compound	space group	system	functional	ΔEf [eV]
Ag5ZnIn	P4/mmm	neutral zinc vacancy (VZn), relative to the pure elements, supercell of 28 atoms	DFT (PBEsol)	0.76
CaAg2Si2	I4/mmm	neutral O interstitial, 25-atom cell, from the pure elements	DFT (PBEsol)	-2.19